Computed values

r2SCAN+rVV10 predicts that the reaction O-Nb(OEt)4* + H2O → O-Nb(OH)(OEt)3* + EtOH (co-reactant's ligand exchange; following O-H* + Nb(OEt)5 → O-Nb(OEt)4* + EtOH; the grafted Nb is bonded to one O and one OH of the surface) on α-cristobalite SiO2(101) with a single-silanol density of 4.9 nm⁻² (A_cell = 1.63 nm²) (remark: not checked against measurements) has an adsorption energy prior to reaction (negative values indicate binding) of -0.87 eV, a reaction energy from separated reactants to separated products of 0.63 eV, an energy of the separated products relative to the separated reactants for the best site identified of 0.11 eV, an energy of the adsorbed products relative to the separated reactants, prior to desorption of -0.80 eV and a desorption energy of the gas-phase product of 1.43 eV.
HSE06-D3(BJ)//r2SCAN+rVV10 with a CCSD(T) cluster correction gives the etch step (*Si)3SiCl + H(g) → (*Si)2SiHCl + *Si• (H• breaking the Si-Si back bond) on Si(111) capped by a monolayer of Cl, one on each topmost Si (1.15 nm² slab cell) (remark: not checked against measurements) a pre-reaction adsorption energy, negative for a bound state of -0.01 eV and a product energy with respect to the separated reactants of -0.46 eV.